Computed values

Rb$_3$ReO$_4$ (space group No. 44) (+1.2% uniaxial strain along [001]) was studied in DFT (PBEsol), where its median of the optical transition energies equals 6.735 eV, its energy relative to the unstrained structure equals 0.170 meV/atom and its σ$_{uniaxial}$ (tensile > 0) equals 0.309 GPa.

L21 ZrCo$_2$Al (on the lattice of ZrCo2Ga) was studied in r2SCAN meta-GGA, where its c$_{12}$ equals 117.8 GPa, its c$_{44}$ equals 101.7 GPa, its maximum local spin moment equals 0.791 μ_B, its Poisson's ratio (Voigt–Reuss–Hill average) equals 0.270, its longitudinal wave speed c$_L$ in a polycrystal equals 6.474 km/s and its v$_t$ (polycrystal) equals 3.632 km/s.